Simulation summary

crystal; symmetry; system; method; result
Ge₄PoSTe₂; Fmm2, no. 42; (001) biaxial strain, ε = +1.6%; HSE06; "longest Po–neighbour distance in the first coordination sphere 3.126 angstrom; strain perpendicular to the (001) plane -1.129 %"
PoS₂Sn₆Te₃; C2/m, no. 12; +2.25% strain applied along the [010] axis; r2SCAN; longest Po–neighbour distance in the first coordination sphere 3.209 angstrom